First-principles data

According to r²SCAN+rVV10, a P6_3/mmc Tm (10-10)/Pa-3 PtP2 (100) junction has a shortest distance across of 2.64 Å and an interface dipole of -1.78 eV.
At the r²SCAN+rVV10 level, a Pa-3 PdSb2 (100)/Fm-3m KH (100) junction shows a shortest distance across of 3.50 Å and an interface dipole of 1.15 eV.
According to r²SCAN+rVV10, Cmcm Pd3S(001) on F-43m GaP(110) has a shortest distance across of 2.37 Å and an interface dipole of -0.414 eV.
According to r²SCAN+rVV10, Fm-3m Pt(111) on P42/mnm GeO2(100) has a shortest distance across of 2.12 Å and an interface dipole of -0.740 eV.
At the r²SCAN+rVV10 level, R-3 Ba2BiSbO6(11-20) on I-42d SiO2(100) shows a shortest distance across of 1.58 Å.
At the r²SCAN+rVV10 level, a Pmmn Cu3Ge (100)/P4_2/mnm ZnF2 (100) junction shows a shortest distance across of 2.06 Å and an interface dipole of -1.00 eV.
According to r²SCAN+rVV10, a P6/mmm YSi2 (10-10)/Fm-3m CaS (100) junction has a shortest distance across of 2.83 Å and an interface dipole of 1.55 eV.
At the r²SCAN+rVV10 level, a P6_3/mmc Ti3Al (0001)/F-43m SiGe (110) junction shows a shortest distance across of 2.50 Å and an interface dipole of -0.383 eV.
According to r²SCAN+rVV10, a P4_2/mnm TaO2 (100)/P6_3mc GaN (11-20) junction has a shortest distance across of 1.85 Å and an interface dipole of 1.31 eV.
At the r²SCAN+rVV10 level, a Fm-3m Ag (111)/F-43m AlSb (111)B junction, lattice match 2 shows a shortest distance across of 2.62 Å and an interface dipole of -0.755 eV.
According to r²SCAN+rVV10, a P-3m1 ZrTe2 (0001)/P4_2/mnm ZnSb2O6 (100) junction has a shortest distance across of 2.98 Å and an interface dipole of -1.37 eV.
At the r²SCAN+rVV10 level, a Pm-3m TmAu (110)/Ia-3 In2O3 (110) junction shows a shortest distance across of 2.06 Å and an interface dipole of -0.627 eV.
At the r²SCAN+rVV10 level, a Pnma YF3 (010)/Fd-3m C (110) junction shows a shortest distance across of 2.68 Å.
At the r²SCAN+rVV10 level, Pm-3m HoTl(100) on Fm-3m SrO(100) shows a shortest distance across of 2.23 Å and an interface dipole of 3.59 eV.
At the r²SCAN+rVV10 level, a Fm-3m Au (100)/Pnma PbBr2 (100) junction, lattice match 3 shows a shortest distance across of 2.71 Å and an interface dipole of -0.00945 eV.
According to r²SCAN+rVV10, Pa-3 CuS2(100) on R-3c Al2O3(0001) has a shortest distance across of 2.46 Å and an interface dipole of -1.14 eV.
At the r²SCAN+rVV10 level, a Fm-3m Ir (110)/Pmc2_1 AlInN2 (100) [wurtzite (11-20)] junction shows a shortest distance across of 2.08 Å and an interface dipole of 0.258 eV.
At the r²SCAN+rVV10 level, a Pbam Ru5Si3 (010)/I4_1/amd NbBO4 (100) junction shows a shortest distance across of 1.67 Å and an interface dipole of -0.941 eV.
At the r²SCAN+rVV10 level, a Pm-3m TbHg (100)/P6_3mc InN (10-10) junction shows a shortest distance across of 2.38 Å and an interface dipole of -0.731 eV.
According to r²SCAN+rVV10, a Pnnm Pd2B (101)/I-42d CuGaS2 (101) junction has a shortest distance across of 1.94 Å and an interface dipole of 0.475 eV.
At the r²SCAN+rVV10 level, a Fd-3m Ti2C (100)/Fm-3m MgO (100) junction shows a shortest distance across of 2.14 Å and an interface dipole of 2.54 eV.
At the r²SCAN+rVV10 level, a P4_2/mnm RuO2 (100)/P2/c YTaO4 (001) junction, lattice match 2 shows a shortest distance across of 2.00 Å and an interface dipole of -0.296 eV.
At the r²SCAN+rVV10 level, a Pm-3m VTc (110)/Fd-3m ZnGa2O4 (110) junction shows a shortest distance across of 1.89 Å and an interface dipole of -0.396 eV.
At the r²SCAN+rVV10 level, I-4 Zr3Te(110) on F-43m BP(110) shows a shortest distance across of 2.21 Å and an interface dipole of -1.45 eV.
According to r²SCAN+rVV10, Fd-3m LaPt2(111) on Fm-3m CaF2(111), fit 3 has a shortest distance across of 2.51 Å and an interface dipole of 0.922 eV.
At the r²SCAN+rVV10 level, R-3m PdCoO2(0001) on Pmc21 AlGaN2(100) [wurtzite (11-20)] shows a shortest distance across of 2.07 Å and an interface dipole of -0.500 eV.
At the r²SCAN+rVV10 level, a Fm-3m NiSi2 (110)/F-43m BN (110) junction shows a shortest distance across of 2.00 Å and an interface dipole of 0.288 eV.
According to r²SCAN+rVV10, a Fm-3m TiN (100)/F-43m GaSb (110) junction, lattice match 2 has a shortest distance across of 2.74 Å and an interface dipole of -1.84 eV.
At the r²SCAN+rVV10 level, I41/amd Mo2N(001) on Fm-3m MgO(100) shows a shortest distance across of 2.10 Å and an interface dipole of 2.41 eV.
At the r²SCAN+rVV10 level, a Cmcm Hf3AlN (001)/Fd-3m C (100) junction, lattice match 3 shows a shortest distance across of 2.02 Å.
According to r²SCAN+rVV10, I4/m Nb5Se4(100) on F-43m AlAs(110) has a shortest distance across of 2.46 Å and an interface dipole of -0.622 eV.
At the r²SCAN+rVV10 level, a Pm-3m CoAl (110)/Fm-3m CaO (100) junction shows a shortest distance across of 1.92 Å and an interface dipole of 2.62 eV.